DFT-r2SCAN predicts that the (101) surface of Ni4Ir3 (I4/mmm) (ending in half a plane of Ni over half a plane of Ir, half a plane of Ni, Ir, Ni and Ni) has a WF of 4.7 eV.
r2SCAN+rVV10 predicts that the (0001) surface of Mo3Te2Se2S2 (P3m1) (ending in Se over Mo, Se and Te) has a WF of 4.7 eV.
DFT-r2SCAN gives the (110) face of titanium tantalum carbide (Ti$_3$TaC$_4$) (Cmmm) (top layer a half-occupied layer of Ti, then 2 C) a WF of 2.8 eV.
DFT-r2SCAN predicts that the (001) surface of Hf2Pd2InSb (I-42d) (ending in half a plane of Pd over Hf2InSb) has a WF of 3.9 eV.
DFT-r2SCAN predicts that an intermetallic Fe$_3$Co(101) slab (Immm) (top layer Fe, then Fe and Fe) has a WF of 3.9 eV.
r2SCAN+rVV10 gives a Si1 Te2 Y3(011) slab (Immm) (top layer Y, then Si) a WF of 2.8 eV.
DFT-r2SCAN gives the (011) face of barium gallium silicide (Ba$_3$Ga$_3$Si) (Imm2) (top layer Ba, then Ba, Ga and Si) a WF of 2.4 eV.
DFT-r2SCAN gives the (10$\bar{1}$1) face of yttrium tin antimonide (Y$_{10}$Sn$_3$Sb$_3$) (P$\bar{6}$2m) (top layer Sb, then Y) a WF of 3.4 eV.
DFT-r2SCAN predicts that the (100) surface of YPtZn (Pnma) (ending in Y over Zn) has a WF of 2.9 eV.
DFT-r2SCAN predicts that the (111) face of yttrium platinum phosphide (YPt$_3$P) (P4mm) (top layer Pt, then YPt$_2$) has a WF of 4.5 eV.
DFT-r2SCAN predicts that an intermetallic HfCuGa(0001) slab (P6$_3$/mmc) (top layer Hf, then CuGa) has a WF of 3.0 eV.
DFT-r2SCAN gives an intermetallic MoAl$_5$(10$\bar{1}$1) slab (P321) (top layer 4 Al (out of 7 Al), then 2 Al) a WF of 4.1 eV.
DFT-r2SCAN gives an intermetallic Pr$_2$Pd$_2$In(201) slab (P4/mbm) (top layer Pd, then Pr) a WF of 3.3 eV.
DFT-r2SCAN predicts that an intermetallic LaMg$_4$Cu(0001) slab (P$\bar{6}$2m) (top layer LaMgCu, then 3 Mg) has a WF of 3.1 eV.
DFT-r2SCAN predicts that the (11-20) surface of TmRhSn (P-62m) (ending in Sn over 2 Tm) has a WF of 3.7 eV.
DFT-r2SCAN gives a B2 C1 Ni2 U1(101) slab (I4/mmm) (top layer a half-occupied layer of U, then Ni) a WF of 2.6 eV.